Simulation summary

- wurtzite aluminum nitride, germanium atom occupying a nitrogen lattice site, charge +1, spin 1, about Cs symmetry, nucleus: Al with 4 N at 1.86 to 1.93 Å, 4.71 Å from the atom with the most spin, mean of 2 alike: PBEsol on HSE06 geometries (remark: the isotropic part lacks core polarization) isotropic hyperfine parameter a for ²⁷Al 6.89 MHz, ²⁷Al dipolar hyperfine coupling b (A∥ = a_iso + 2b) 1.07 MHz
- alpha-aluminum oxide (R3̄c, #167), vacant oxygen site neighboring a vacant oxygen site, charge -1, spin 1/2, about Ci symmetry, nucleus: Al with 6 O at 1.84 to 1.98 Å, 5.52 Å from the atom with the most spin, mean of 2 alike: r2SCAN on HSE06 geometries (remark: the isotropic part lacks core polarization) isotropic hyperfine parameter a for ²⁷Al 17.1 MHz, ²⁷Al dipolar hyperfine coupling b (A∥ = a_iso + 2b) 0.66 MHz